Simulation summary

Compound & Space group & Case & Method & Total magnetic moment per atom [μB per atom] \\
\hline
LiV2O4 & No. 11 & uniaxial strain ∥ [001]: -3% & GGA-PBEsol & 0.43 \\